Bi2MnScO6 (C2/c) / r2SCAN+U / single-crystal elastic constant C11 179 GPa / single-crystal elastic constant C12 45.2 GPa / single-crystal elastic constant C13 80.1 GPa / single-crystal elastic constant C22 131 GPa / single-crystal elastic constant C23 40.6 GPa / single-crystal elastic constant C33 264 GPa
AlCuNiPd (I-4m2) / r2SCAN / 400–700 nm absorption cross section per volume of a sphere in water in the small-particle limit 20 μm²/μm³ / 700–1350 nm absorption cross section per volume of a sphere in water in the small-particle limit 5.0 μm²/μm³
Ga2Ru3Sc2 (C2/m) / r2SCAN / imaginary part of the interband dielectric function at 0.5 eV 33 / imaginary part of the interband dielectric function at 0.75 eV 40 / imaginary part of the interband dielectric function at 1 eV 43 / imaginary part of the interband dielectric function at 1.25 eV 40 / imaginary part of the interband dielectric function at 1.5 eV 34 / imaginary part of the interband dielectric function at 2 eV 25
Al6PdZr2 (P-3m1) / r2SCAN / occupation n_4d per Zr atom 3.2 / normalized first moment of the occupied Zr 4d projected density of states about E_F -2.08 eV / occupation n_4d per Pd atom 9.3 / normalized first moment of the occupied Pd 4d projected density of states about E_F -4.48 eV / occupation n_3p per Al atom 2.2 / normalized first moment of the occupied Al 3p projected density of states about E_F -3.75 eV